Task: estimate the ωB97X-D3(BJ) result for gaseous Ru(CO)2(PF3)⁺ (doublet, cation of: dicarbonyl(trifluorophosphine)ruthenium).
Answer: ZPE 0.761 eV

Q: What does ωB97X-D3(BJ) give for gaseous Zn(dmae)⁻ (singlet, rearranged, anion of: (2-dimethylaminoethoxo)zinc)?
A: The ZPE is 3.868 eV.